DFT results

Zr10Si7 (P-31m), Sn substituting for Si (6-fold site), 1 in 21 | GGA-PBEsol | DOS near E<sub>F</sub> (about ±0.4 eV) 0.618 states/eV per atom
rhombohedral Pd<sub>3</sub>Te<sub>2</sub> (No. 155), neutral Pd-on-Te antisite, 35-atom cell | GGA-PBEsol | DOS near E<sub>F</sub> (about ±0.4 eV) 0.488 states/eV per atom
TaNbWVS8 (Pmm2) | r²SCAN+D3(BJ)-ATM | DOS near E<sub>F</sub> (about ±0.4 eV) 0.301 states/eV per atom | largest local magnetic moment (spin contribution) 1.303 Bohr magnetons
monoclinic AsSe<sub>5</sub>Y<sub>6</sub> (No. 12), N-for-Se substitution (site 2 of 3), 1 in 15 | BEEF-vdW | DOS near E<sub>F</sub> (about ±0.4 eV) 0.427 states/eV per atom
hexagonal AlSc<sub>2</sub> (No. 194) | r²SCAN | DOS near E<sub>F</sub> (about ±0.4 eV) 1.038 states/eV per atom
triclinic Ag<sub>2</sub>Ba<sub>4</sub>Pt (No. 2), neutral Ag-on-Pt antisite, 35-atom cell | GGA-PBEsol | DOS near E<sub>F</sub> (about ±0.4 eV) 0.648 states/eV per atom
tetragonal ordered LaGa<sub>0.8</sub>Al<sub>0.2</sub> (No. 123) | vdW-DF3-opt1 | DOS near E<sub>F</sub> (about ±0.4 eV) 0.716 states/eV per atom
orthorhombic Ir<sub>6</sub>MnTi<sub>5</sub> (No. 71), Pd-for-Ir substitution (13-fold site), 1 in 12 | HSE | DOS near E<sub>F</sub> (about ±0.4 eV) 0.350 states/eV per atom | degree of spin polarisation around E<sub>F</sub> 2.00 % | net magnetic moment of the simulation cell (spin only) 7.27 Bohr magnetons | largest local magnetic moment (spin contribution) 4.299 Bohr magnetons
monoclinic MoN<sub>6</sub>Ta<sub>2</sub>W<sub>3</sub> (No. 8), neutral interstitial O, 36-atom cell | HSE | DOS near E<sub>F</sub> (about ±0.4 eV) 0.314 states/eV per atom
monoclinic Ga<sub>8</sub>Ge (No. 12), Sn-for-Ga substitution (next to 8 Ga and 1 Ge), 1 in 24 | GGA-PBEsol | DOS near E<sub>F</sub> (about ±0.4 eV) 0.424 states/eV per atom
tetragonal CuPt<sub>5</sub> (No. 123), neutral vacancy on the Cu sublattice, 24-atom cell | HSE | DOS near E<sub>F</sub> (about ±0.4 eV) 1.006 states/eV per atom
orthorhombic Ga<sub>8</sub>RhSc<sub>2</sub> (No. 65), Ta-for-Sc substitution, 1 in 6 | optB86b-vdW | DOS near E<sub>F</sub> (about ±0.4 eV) 0.341 states/eV per atom
orthorhombic Cr<sub>3</sub>Pt<sub>5</sub> (No. 65) | r²SCAN+rVV10 | DOS near E<sub>F</sub> (about ±0.4 eV) 0.922 states/eV per atom | degree of spin polarisation around E<sub>F</sub> 69.39 % | largest local magnetic moment (spin contribution) 3.274 Bohr magnetons
L12 AgPt<sub>3</sub>, Pb-for-Ag substitution, 12.5% Pb | r²SCAN | DOS near E<sub>F</sub> (about ±0.4 eV) 0.821 states/eV per atom
Sc3Zr5N8 (R-3m), As substituting for N (next to 3 Sc and 3 Zr), 1 in 16 | SOGGA | DOS near E<sub>F</sub> (about ±0.4 eV) 0.277 states/eV per atom
Nb4Se3S3 (Pm) | GGA-PBEsol | DOS near E<sub>F</sub> (about ±0.4 eV) 0.458 states/eV per atom | modulus of rigidity (Hill average) 50.95 GPa | Hill Young's modulus E<sub>H</sub> 129.1 GPa | ν<sub>VRH</sub> 0.267 | longitudinal acoustic velocity (polycrystalline average) 5.029 km s⁻¹ | transverse elastic wave velocity in the polycrystal 2.835 km s⁻¹